| formula | symmetry | system | functional | remark | result |
|---|---|---|---|---|---|
| strontium aluminum germanide (Sr3Al2Ge2) | Immm, #71 | r2SCAN structure, axes a < b < c | r2SCAN+SOC | - | (ρ₀λ)_a, constant mean free path 25.3 ×10⁻¹⁶ Ω m²; ρλ along the b axis at constant λ 38.4 ×10⁻¹⁶ Ω m²; ρ₀λ product along c (constant mean free path approximation) 465 ×10⁻¹⁶ Ω m²; resistivity-mean free path product ρλ in the constant-λ approximation (from the orientationally averaged conductivity) 44.3 ×10⁻¹⁶ Ω m² |
| La4B2CI5 | C2/m, #12 | r2SCAN structure, axes b < c < a | HSE | without dispersion, so weakly bound layers or chains may lie too far apart | resistivity-mean free path product ρλ in the constant-λ approximation (from the orientationally averaged conductivity) 120 ×10⁻¹⁶ Ω m² |
| lanthanum palladium germanide (La3Pd4Ge4) | Immm, #71 | r2SCAN structure, axes a < b < c | r²SCAN | - | (ρ₀λ)_a, constant mean free path 12.5 ×10⁻¹⁶ Ω m²; ρλ along the b axis at constant λ 17.5 ×10⁻¹⁶ Ω m²; ρ₀λ product along c (constant mean free path approximation) 30.9 ×10⁻¹⁶ Ω m²; resistivity-mean free path product ρλ in the constant-λ approximation (from the orientationally averaged conductivity) 17.7 ×10⁻¹⁶ Ω m² |
| La2RhIn8 intermetallic | P4/mmm, #123 | r2SCAN structure | r²SCAN | - | (ρ₀λ)_a, constant mean free path 14.6 ×10⁻¹⁶ Ω m²; ρ₀λ product along c (constant mean free path approximation) 33.9 ×10⁻¹⁶ Ω m²; resistivity-mean free path product ρλ in the constant-λ approximation (from the orientationally averaged conductivity) 18.0 ×10⁻¹⁶ Ω m² |
| zirconium osmium germanide (ZrOsGe) | P-62m, #189 | r2SCAN structure | GGA-PBEsol | - | (ρ₀λ)_a, constant mean free path 34.1 ×10⁻¹⁶ Ω m²; ρ₀λ product along c (constant mean free path approximation) 7.42 ×10⁻¹⁶ Ω m²; resistivity-mean free path product ρλ in the constant-λ approximation (from the orientationally averaged conductivity) 15.5 ×10⁻¹⁶ Ω m² |
| lanthanum ruthenium boride (LaRu4B4) | P4_2/n, #86 | r2SCAN structure | r²SCAN | - | (ρ₀λ)_a, constant mean free path 21.3 ×10⁻¹⁶ Ω m²; ρ₀λ product along c (constant mean free path approximation) 14.0 ×10⁻¹⁶ Ω m²; resistivity-mean free path product ρλ in the constant-λ approximation (from the orientationally averaged conductivity) 18.2 ×10⁻¹⁶ Ω m² |
| Pt5Ga3 intermetallic | Cmmm, #65 | r2SCAN structure, axes c < a < b | GGA-PBEsol | the lattice has imaginary phonons at 295 K in one or more functionals | (ρ₀λ)_a, constant mean free path 10.1 ×10⁻¹⁶ Ω m²; ρλ along the b axis at constant λ 31.3 ×10⁻¹⁶ Ω m²; ρ₀λ product along c (constant mean free path approximation) 13.5 ×10⁻¹⁶ Ω m²; resistivity-mean free path product ρλ in the constant-λ approximation (from the orientationally averaged conductivity) 14.6 ×10⁻¹⁶ Ω m² |
| tin phosphide (SnP) | I4mm, #107 | - | LAK | not checked against measurements | (ρ₀λ)_a, constant mean free path 8.99 ×10⁻¹⁶ Ω m²; ρ₀λ product along c (constant mean free path approximation) 80.4 ×10⁻¹⁶ Ω m²; directionally averaged resistivity–mean free path product, constant-λ approximation 12.8 ×10⁻¹⁶ Ω m² |
| Ba3Al2Sn2 intermetallic | Immm, #71 | r2SCAN structure, axes a < b < c | r2SCAN+SOC | - | (ρ₀λ)_a, constant mean free path 30.3 ×10⁻¹⁶ Ω m²; ρλ along the b axis at constant λ 45.2 ×10⁻¹⁶ Ω m²; ρ₀λ product along c (constant mean free path approximation) 408 ×10⁻¹⁶ Ω m²; resistivity-mean free path product ρλ in the constant-λ approximation (from the orientationally averaged conductivity) 52.1 ×10⁻¹⁶ Ω m² |
| hafnium lead carbide (Hf2PbC) | P6_3/mmc, #194 | r2SCAN structure | r2SCAN+SOC | - | (ρ₀λ)_a, constant mean free path 10.3 ×10⁻¹⁶ Ω m²; ρ₀λ product along c (constant mean free path approximation) 59.5 ×10⁻¹⁶ Ω m²; resistivity-mean free path product ρλ in the constant-λ approximation (from the orientationally averaged conductivity) 14.2 ×10⁻¹⁶ Ω m² |
| LaRuGe3 | I4mm | r2SCAN structure | r2SCAN+SOC | - | (ρ₀λ)_a, constant mean free path 23.8 ×10⁻¹⁶ Ω m²; ρ₀λ product along c (constant mean free path approximation) 12.7 ×10⁻¹⁶ Ω m²; resistivity-mean free path product ρλ in the constant-λ approximation (from the orientationally averaged conductivity) 18.5 ×10⁻¹⁶ Ω m² |
| IrBi2 intermetallic | P2_1/c, #14 | r2SCAN structure, axes b < a < c | HSE | without dispersion, so weakly bound layers or chains may lie too far apart; its Fermi surface is small, so slight doping could change this greatly | resistivity-mean free path product ρλ in the constant-λ approximation (from the orientationally averaged conductivity) 298 ×10⁻¹⁶ Ω m² |
| CaSn intermetallic | Cmcm, #63 | r2SCAN structure, axes c < a < b | GGA-PBEsol | - | (ρ₀λ)_a, constant mean free path 28.0 ×10⁻¹⁶ Ω m²; ρλ along the b axis at constant λ 38.8 ×10⁻¹⁶ Ω m²; ρ₀λ product along c (constant mean free path approximation) 19.1 ×10⁻¹⁶ Ω m²; resistivity-mean free path product ρλ in the constant-λ approximation (from the orientationally averaged conductivity) 26.3 ×10⁻¹⁶ Ω m² |
| lead bismuth telluride (Pb2Bi2Te5) | P-3m1, #164 | r2SCAN structure | HSE | without dispersion, so weakly bound layers or chains may lie too far apart; its Fermi surface is small, so slight doping could change this greatly; it has a gap, or nearly one, in some functional, so may be no metal; this method found a gap on its coarse mesh, which may be false | (ρ₀λ)_a, constant mean free path 379 ×10⁻¹⁶ Ω m²; ρ₀λ product along c (constant mean free path approximation) 1050 ×10⁻¹⁶ Ω m²; resistivity-mean free path product ρλ in the constant-λ approximation (from the orientationally averaged conductivity) 482 ×10⁻¹⁶ Ω m² |
| ZrBe2 intermetallic | P6/mmm, #191 | r2SCAN structure | LAK | the lattice has imaginary phonons at 295 K in one or more functionals | (ρ₀λ)_a, constant mean free path 11.8 ×10⁻¹⁶ Ω m²; ρ₀λ product along c (constant mean free path approximation) 7.00 ×10⁻¹⁶ Ω m²; resistivity-mean free path product ρλ in the constant-λ approximation (from the orientationally averaged conductivity) 9.61 ×10⁻¹⁶ Ω m² |
| Ca3Ga5 | Cmcm | r2SCAN structure, axes a < b < c | r²SCAN | - | (ρ₀λ)_a, constant mean free path 18.1 ×10⁻¹⁶ Ω m²; ρλ along the b axis at constant λ 66.6 ×10⁻¹⁶ Ω m²; ρ₀λ product along c (constant mean free path approximation) 44.0 ×10⁻¹⁶ Ω m²; resistivity-mean free path product ρλ in the constant-λ approximation (from the orientationally averaged conductivity) 32.2 ×10⁻¹⁶ Ω m² |
| D022 NbPd3 | I4/mmm | - | r²SCAN | not checked against measurements | (ρ₀λ)_a, constant mean free path 11.6 ×10⁻¹⁶ Ω m²; ρ₀λ product along c (constant mean free path approximation) 19.6 ×10⁻¹⁶ Ω m²; directionally averaged resistivity–mean free path product, constant-λ approximation 13.4 ×10⁻¹⁶ Ω m² |
| CsCl-type LiAg | - | - | TASK | not checked against measurements | product of bulk resistivity and electron mean free path, ρ₀λ, for constant mean free path 10.1 ×10⁻¹⁶ Ω m² |
| V2AlC MAX phase | P63/mmc | r2SCAN structure | LAK | - | (ρ₀λ)_a, constant mean free path 8.79 ×10⁻¹⁶ Ω m²; ρ₀λ product along c (constant mean free path approximation) 31.4 ×10⁻¹⁶ Ω m²; resistivity-mean free path product ρλ in the constant-λ approximation (from the orientationally averaged conductivity) 11.6 ×10⁻¹⁶ Ω m² |
| SrAu2Ga2 intermetallic | P4/nmm, #129 | r2SCAN structure | HSE | - | (ρ₀λ)_a, constant mean free path 10.8 ×10⁻¹⁶ Ω m²; ρ₀λ product along c (constant mean free path approximation) 28.1 ×10⁻¹⁶ Ω m²; resistivity-mean free path product ρλ in the constant-λ approximation (from the orientationally averaged conductivity) 13.6 ×10⁻¹⁶ Ω m² |
| strontium silver silicide (SrAg2Si2) | I4/mmm, #139 | - | r2SCAN+SOC | not checked against measurements | (ρ₀λ)_a, constant mean free path 17.5 ×10⁻¹⁶ Ω m²; ρ₀λ product along c (constant mean free path approximation) 12.5 ×10⁻¹⁶ Ω m²; directionally averaged resistivity–mean free path product, constant-λ approximation 15.4 ×10⁻¹⁶ Ω m² |
| Lu2Ni2In intermetallic | Cmmm, #65 | r2SCAN structure, axes c < a < b | LAK | - | (ρ₀λ)_a, constant mean free path 9.56 ×10⁻¹⁶ Ω m²; ρλ along the b axis at constant λ 29.4 ×10⁻¹⁶ Ω m²; ρ₀λ product along c (constant mean free path approximation) 11.2 ×10⁻¹⁶ Ω m²; resistivity-mean free path product ρλ in the constant-λ approximation (from the orientationally averaged conductivity) 13.1 ×10⁻¹⁶ Ω m² |
| SrPt3Al2 intermetallic | P6/mmm, #191 | - | r²SCAN | not checked against measurements; the lattice has imaginary phonons at 295 K in one or more functionals | (ρ₀λ)_a, constant mean free path 34.7 ×10⁻¹⁶ Ω m²; ρ₀λ product along c (constant mean free path approximation) 7.33 ×10⁻¹⁶ Ω m²; directionally averaged resistivity–mean free path product, constant-λ approximation 15.5 ×10⁻¹⁶ Ω m² |
| strontium copper phosphide (Sr2Cu6P5) | I4/mmm, #139 | r2SCAN structure | LAK | - | (ρ₀λ)_a, constant mean free path 30.5 ×10⁻¹⁶ Ω m²; ρ₀λ product along c (constant mean free path approximation) 42.9 ×10⁻¹⁶ Ω m²; resistivity-mean free path product ρλ in the constant-λ approximation (from the orientationally averaged conductivity) 33.7 ×10⁻¹⁶ Ω m² |